[PET-OMat-S (machine-learned potential)] ErKO2 [R-3m], +1.6% axial strain in the [0001] direction: strain energy = 1.676 meV per atom, uniaxial stress σ (positive in tension) = 2.092 GPa